First-principles data

Crystal; Symmetry; Functional; Remark; Result
EuReN3; C2/c; r²SCAN; -; "nearest neighbours (Re–N) 1.75 Å; nearest neighbours (Eu–N) 2.39 Å"
Re3S4Cl; P21/c, #14; r²SCAN; -; distance to the next valence band 0.00 eV
AuPd4As; C2/m, #12; r²SCAN; -; "permittivity at 633 nm (ε1) -5.4; permittivity at 633 nm (ε2) 21"
AuMn2S4; Fd-3m, #227; HSE; -; calculated band gap 0.00 eV
SrCs2I4; C2/m, #12; r2SCAN+rVV10; -; "electron density of states mass 0.69 m_e; effective density of conduction states at 300 K 1.4e+19 per cm³; distance to the next conduction band 1.11 eV; hole mass 1.1 m_e; hole density of states mass 1.3 m_e; effective density of valence states at 300 K 3.8e+19 per cm³"
Ba2AtBrF2; P4mm, #99; r2SCAN+rVV10; -; "electron mass (in the ab plane) 0.40 m_e; electron mass (along c) 1.1 m_e"
Sr2Ga3Al4Ge; P-4m2; r²SCAN; -; "elastic constant (C11) 87.3 GPa; elastic constant (C12) 57.0 GPa; elastic constant (C13) 31.6 GPa; elastic constant (C33) 127 GPa; elastic constant (C44) 48.8 GPa; elastic constant (C66) 31.1 GPa"
C7H16NPSi; P21/m, #11; r2SCAN+rVV10; -; "bulk over shear modulus 1.62; longitudinal sound speed 3.61 km/s; transverse sound speed 2.10 km/s; mean sound speed 2.33 km/s; Debye temperature 324 K; minimum lattice thermal conductivity 0.95 W/(m K)"
Rh2La2Si; C2/c, #15; r²SCAN; -; "plasma frequency 2.49 eV; rms Fermi velocity 2.79 ×10⁵ m/s; resistivity times mean free path 24.4 ×10⁻¹⁶ Ω m²; lowest plasma frequency 2.18 eV; highest plasma frequency 3.00 eV; resistivity times mean free path along best axis 18.0 ×10⁻¹⁶ Ω m²"
Ga3RuZr2; P63/mmc, #194; r²SCAN; -; "unscreened plasma energy of free electrons 2.43 eV; least unscreened plasma energy over polarisations 1.96 eV; lowest plasmon 17.30 eV; sunlight absorbed by an opaque piece 46 %; daylight through a 10 nm film 23 %; width of hyperbolic range 0.00 eV"
SrAg2AlS4; I222; r²SCAN; -; "field gradient Vzz (Ag) 9.18 ×10²¹ V/m²; field gradient's asymmetry (Ag) 0.68; field gradient Vzz (Sr) -2.36 ×10²¹ V/m²; field gradient's asymmetry (Sr) 0.03; quadrupole coupling size (Sr) 17.4 MHz; highest NQR line (Sr) 2.90 MHz"
Cu2CeCaSi2; P-3m1, #164; r²SCAN; -; volume 19.6 Å³/atom
NbCu2NdSr2O8; I4/mcm, #140; r²SCAN; "4f levels left out; 4f moments left out"; "gap slope with pressure 4.0 meV/GPa; calculated gap slope with log volume -0.57 eV; calculated least direct gap slope with log volume 0.05 eV; log moment slope with log volume 0.27; hydrostatic bulk modulus 141 GPa"
Nd3Ag4Sn4; Immm; r²SCAN; -; "elastic constant (C11) 135 GPa; elastic constant (C12) 58.4 GPa; elastic constant (C13) 43.3 GPa; elastic constant (C22) 122 GPa; elastic constant (C23) 47.8 GPa; elastic constant (C33) 142 GPa"
Pd3Cu2O8; C2/m, #12; r2SCAN+U; -; largest spin moment within a sphere 0.69 μB
ScHf2Fe4Si4; C2/m; r²SCAN; -; "nearest neighbours (Fe–Si) 2.31 Å; nearest neighbours (Hf–Si) 2.76 Å; nearest neighbours (Sc–Si) 2.79 Å"
RbSb2S4; P-1, #2; r2SCAN+rVV10; -; "electron density of states mass 0.94 m_e; effective density of conduction states at 300 K 2.3e+19 per cm³; distance to the next conduction band 0.38 eV; hole mass 1.2 m_e; hole density of states mass 1.5 m_e; effective density of valence states at 300 K 4.5e+19 per cm³"
NpPa3K4N8; R-3m, #166; r2SCAN shifted to the HSE06 gap; -; "refractive index at 589 nm (across c) 2.61; refractive index at 589 nm (along c) 2.14"
RuC3O3Br2; C2/m, #12; r2SCAN+rVV10; -; bulk modulus 13 GPa
Ga3CrV12; Pmmm, #47; r²SCAN; -; "mean Bader basin volume (V) 12.2 Å³; mean Bader basin volume (Cr) 15.3 Å³; mean Bader basin volume (Ga) 17.2 Å³"
Zn2Au4CuSc; R-3m, #166; r²SCAN; -; states at the Fermi level 0.32 per eV per atom
Heusler InTiAu2; -; r²SCAN; -; "interband ε2 (3 eV) 15; interband ε2 (5 eV) 10"
SnHg2Rb2Br8; C2/m, #12; r2SCAN+rVV10; -; "electrons per atom (filled shells, Sn 5p) 1.5; electrons per atom (filled shells, Br 4p) 5.5; band centre from the valence band top (filled shells, Br 4p) -2.49 eV"
C15H15F2NO3; P-1; r2SCAN+rVV10 shifted to the HSE06 gap; -; "onset of direct absorption at 1 per μm 3.80 eV; calculated onset above band gap 0.05 eV; onset of direct absorption at 10 per μm 4.71 eV; direct absorption at 589 nm 0.00 per μm; efficiency of an ideal solar cell 0.5 μm thick by direct absorption 0.2 %"
Ti2HfSe4; C2/m, #12; r²SCAN; -; "mean Bader basin volume (Hf) 13.8 Å³; mean Bader basin volume (Ti) 11.2 Å³; mean Bader basin volume (Se) 27.9 Å³"
Pt4Y2Ge3Si; P-4m2, #115; r²SCAN; -; "absorption of a small sphere in water (400 to 700 nm) 19 μm²/μm³; absorption of a small sphere in water (700 to 1350 nm) 7.6 μm²/μm³"
RuMg4Y9; P63/mmc, #194; r²SCAN; -; "magnetisation 0.035 T; spin polarisation at Fermi level -5 %"
GaNb2Hf; Cmcm, #63; r²SCAN; -; "electrons per atom (filled shells, Ga 4p) 2.4; band centre from the Fermi level (filled shells, Ga 4p) -2.39 eV"
Bi2PdCa; P4/nmm, #129; r2SCAN+rVV10; -; "nearest neighbours (Pd–Bi) 2.78 Å; nearest neighbours (Ca–Pd) 3.23 Å; nearest neighbours (Bi–Bi) 3.28 Å"
Mn2AgK3Cl8; P-3m1, #164; r2SCAN+U+rVV10 shifted to the HSE06 gap; -; "onset of direct absorption at 1 per μm 4.98 eV; calculated onset above band gap 0.79 eV; onset of direct absorption at 10 per μm 5.56 eV; direct absorption at 589 nm 0.00 per μm; efficiency of an ideal solar cell 0.5 μm thick by direct absorption 0.0 %"
CuYOS; P21, #4; r²SCAN; -; calculated band gap 2.07 eV
AlVMn2; Fm-3m, #225; r²SCAN; metallic, and in good metals electrons carry most of the heat; "bulk over shear modulus 1.31; longitudinal sound speed 6.19 km/s; transverse sound speed 3.81 km/s; mean sound speed 4.20 km/s; Debye temperature 521 K; minimum lattice thermal conductivity 1.3 W/(m K)"